Computed values

With r2SCAN+rVV10, we obtain for a free-standing Hf0.5Zr0.5O2 slab (parent phase: polar orthorhombic Pca21, orientation: (011), cation layers: 8) (polar c axis, alternating Hf/Zr planes, 3 × (O → 2 F) per 37 Å² surface cell on each side) (remark: not checked against measurements) a mean bond length of O bound to 3 cations (at the polarization's positive face) of 2.07 Å and a mean Bader charge of O bound to 3 cations (at the polarization's positive face) of -1.30 e.
With r2SCAN+rVV10, we obtain for a free-standing ZrO2 slab (parent phase: polar orthorhombic Pca21, orientation: (011), cation layers: 8) (polar along c, 1 N_O (positive face) and 1 F_O (negative face) per 38 Å² surface cell) (remark: not checked against measurements) a mean bond length of O bound to 3 cations (at the polarization's positive face) of 2.16 Å and a mean Bader charge of O bound to 3 cations (at the polarization's positive face) of -1.32 e.
With r2SCAN+rVV10, we obtain for a free-standing (111) film of 5 cation layers cut from polar orthorhombic (Pca21) HfO2 (polar axis c, in-plane lattice relaxed, with areas as cut, with 1 × (OH⁻ added on the positive face and H⁺ added on the negative face) per 45 Å² cell) (remark: not checked against measurements) a mean bond length of O bound to 3 cations (at the polarization's positive face) of 2.16 Å, a mean Bader charge of O bound to 3 cations (at the polarization's positive face) of -1.32 e, a mean bond length of O bound to 4 cations (at the polarization's positive face) of 2.17 Å, a mean Bader charge of O bound to 4 cations (at the polarization's positive face) of -1.34 e, a mean bond length of OH bound to 2 cations (at the polarization's positive face) of 2.21 Å and a mean Bader charge of OH bound to 2 cations (at the polarization's positive face) of -0.69 e.